With DFT (r2SCAN), we obtain for near-interface oxygen vacancy in a-HfO₂/a-InGaZnO₄ (site with 2 Ga, 1 In and 1 Zn neighbors in amorphous InGaZnO₄, 5.1 Å away from interface 1) (remark: one site in one model; one charge is only metastable; the defect moves or rebonds away from this site; not converged with the cell's size; a lower structure may be missing; the same calculation in HSE06 missed its lab check) a transition level above valence band of amorphous InGaZnO4 (+2/+1) of 3.44 eV.
With LAK on r2SCAN geometries, we obtain for a Zn atom (bonded to 4 O; 3.64 Å from the defect) at interstitial H (charge -1; as a hydroxyl; nearest metals Ga at 2.4 Å, Ga at 2.4 Å, Zn at 2.5 Å, In at 3.1 Å and In at 3.2 Å) in amorphous InGaZnO₄ cooled from the melt at 3 K/ps (remark: such values missed their lab check; a learned potential made the glass; metals trap two of the electrons, and in HSE06 such forms are almost never as stable as charge +1; includes a lasting rearrangement of the glass) a quadrupole coupling C_Q of ⁶⁷Zn of 21.3 MHz.
Calculations on an In atom (bonded to 6 O at 2.11 to 2.47 Å) in a-In-Zn-O (cation ratio In:Zn = 1:1) (defect-free quenched configuration #3) with r2SCAN with semicore states (remark: such values missed their lab check, which had only other elements; a learned potential made the glass) yield a quadrupole coupling C_Q of ¹¹⁵In of 118 MHz.
With HSE06 on r2SCAN+rVV10 geometries, we obtain for non-polar orthorhombic (Pbcn) Hf0.5Zr0.5O2 with S on 3.12% of the anion sites (zero external stress, random alloy modelled by one Hf₁₆Zr₁₆O₆₂S₂ SQS) (remark: not checked against measurements) a computed band gap (counting any defect levels) of 4.47 eV.
Calculations on the capture of a free electron by vapor-phase Ge(NH₂)₄ with dissociation to Ge(NH₂)₃⁻ + NH₂ with CCSD(T)//ωB97X-D3(BJ) (remark: not checked against measurements) yield a thermochemical threshold energy at 0 K of 2.30 eV.
Calculations on the bcc Mo(110) / about 4 Å of melt-quenched Mo2O5 / bcc Mo(110) junction (the lowest in energy of 3 small samples, listed from the bottom up, close-packed rows parallel) with LAK + Landauer transport (remark: the same calculation in r2SCAN missed its lab check on sharp joins of pure metals; a learned potential made the glass; the film has reacted with the leads) yield a specific resistance of 3.41 fΩ m², a mean electron reflection probability of 79.2 % and a Landauer conductance per area of 0.2324 ×10¹⁵ S/m².
With hybrid DFT (HSE06), we obtain for a Ga atom (bonded to 4 O at 1.88 to 2.13 Å and 1 N at 1.95 Å; bonded to the added N; 1.1 Å into the amorphous InGaZnO4 from the interface) at an O vacancy with added N (charge 0; spin moment 1 μB; 0.6 Å into the amorphous InGaZnO4 from the interface) in a stack of all-amorphous Al₂O₃-on-InGaZnO₄ stack (remark: one small model of the interface) an intrinsic-atomic-orbital (IAO) charge of Ga (ground state) of 1.03 e.
With r2SCAN on r2SCAN+rVV10 geometries, we obtain for a surface Ru atom (bonded to 9 Ru, and to I and Hf of the adsorbate; 0.1 Å above the adsorbate-free surface's top heavy atom; one of 2 alike) beside intact adsorbed HfI4 on bare Ru(0001) surface (at a coverage of 0.99/nm²) (remark: partly dissociated, with a bond stretched by over 18%) a Bader charge of Ru (ground state) of -0.16 e and a Bader charge of Ru (with the core hole, counting its charge) of -0.41 e.
With HSE06 on r2SCAN geometries, we obtain for an O atom (neighbours Ga at 1.86 Å (which has 3 O), In at 2.21 Å (6 O), In at 2.21 Å (6 O), In at 2.40 Å (6 O); 3.1 Å from the defect) at an O vacancy (charge +1; the missing O was bonded to 1 In and 2 Ga; nearest metals Ga at 1.7 Å, In at 1.9 Å, Ga at 2.5 Å, Ga at 3.3 Å and In at 3.4 Å) in a-In-Ga-O (cation ratio In:Ga = 1:1) (remark: a learned potential made the glass; this form is never the stable one in HSE06) a net s spin on the atom (in its PAW sphere) of 0.003 electrons and a net p spin on the atom (in its PAW sphere) of 0.033 electrons.
Calculations on Y diffusion via vacancies in nickel monosilicide (Pnma) (replacing nickel, paired with a nickel vacancy, b the shortest and c the longest axis) with DFT (r2SCAN) yield a Bader charge of Y (in the lowest state) of 1.60 e, a magnetic moment of Y (in the lowest state) of 0.0 μB, a relaxation volume (in the lowest state) of 13.0 Å³, a shortest Y-Ni distance (in the lowest state) of 2.58 Å and a shortest Y-Si distance (in the lowest state) of 2.70 Å.
Calculations on MoO2Cl2 adsorbed on a full inhibitor layer of aniline (bound by aniline + OH* → C6H6N* + H2O; 4.2 per nm²), less one molecule per cell, on amorphous HfO₂ with 6.7 OH/nm² (slab cell with a surface area of 1.19 nm²) with rev-vdW-DF2//r2SCAN+rVV10 (remark: not checked against measurements; includes a rearrangement of the surface; one patch of a glass that a learned potential made; the adsorbed precursor has a lower state, perhaps behind a barrier) yield a molecular adsorption energy (negative if bound) of -0.87 eV.
With RPBE//r2SCAN+rVV10, we obtain for the reaction Zn(C2H5)2(g) → ZnC2H5* + C2H5* (dissociative adsorption; ZnC2H5 goes to the P atom and C2H5 to the In atom) at two bonded surface atoms (bare In and bare P) on clean (111)A surface of InP with 2×2 reconstruction (lateral cell area of 1.80 nm²) (remark: r2SCAN+rVV10 missed its lab check on barriers) an activation barrier (from the adsorbed state) of 0.25 eV, a transition-state energy (relative to the separated reactants) of 0.64 eV, a reverse barrier of 1.45 eV and an overall barrier (largest rise from any state to a later one) of 0.64 eV.
Calculations on a surface Si atom (bonded to H and 3 O; 1.5 Å below the adsorbate-free surface's top heavy atom) beside reacted SiH4 (split into SiH3 (on O) and H (on Si)) on dried non-crystalline SiO₂ with strained, surface-exposed Si and free OH at an areal density of 1.4 nm⁻² (at a coverage of 0.69/nm²) with HSE06 ΔSCF on r2SCAN+rVV10 geometries (remark: its lab check passed, but had no case like this; one small patch, and a learned potential made the glass; the surface is metastable, as it has a lower form; other products may be lower) yield a core-level Si 2p3/2 binding energy (from the vacuum level of the adsorbate-free surface, calibrated to one measured line) of 108.75 eV and a core-level Si 2p3/2 binding-energy shift (relative to the substrate's own line) of -0.10 eV.
Calculations on a Zr atom occupying an Al lattice site in YAG garnet (site 16a, first coordination shell 6 × O, average site–O distance 1.92 Å) with DD-RSH-CAM (remark: less sure for a partly filled d or f shell; a lower state may be missing; a charge may not be stable; the carriers may be the host's own; the host's gap may be too wide; this method missed its lab check) yield a transition level above valence band (0/-1) of 7.28 eV and a transition level below conduction band (0/-1) of 0.81 eV.
With harmonic transition-state theory on RPBE//rev-vdW-DF2, we obtain for the cleavage of adsorbed SiClF into adsorbed SiF and one Cl adatom on the Si-terminated (021) face of TiSi₂ in the C49 structure (lattice constants ordered a < c < b) a log10 of the forward rate constant in s⁻¹ (200 °C) of 3.7, a log10 of the forward rate constant in s⁻¹ (300 °C) of 5.3, a log10 of the forward rate constant in s⁻¹ (400 °C) of 6.3 and a log10 of the backward rate constant in s⁻¹ (300 °C, per site at unit coverages) of 2.0.
With LAK + Landauer transport, we obtain for the TiN(001)/Rh(111) (rock-salt/fcc) heterostructure (bottom-up sequence, lattice matching 11:16 (surface cells), largest strain 1.2%, in-plane rotation of close-packed rows 4° per successive crystal) (remark: the same calculation in r2SCAN missed its lab check on sharp joins of pure metals; an idealized interface) a specific resistance of 1.73 fΩ m², a mean electron reflection probability (incident from the lower TiN) of 63.1 %, a mean electron reflection probability (incident from the upper Rh) of 81.3 % and a Landauer conductance per area of 0.4174 ×10¹⁵ S/m².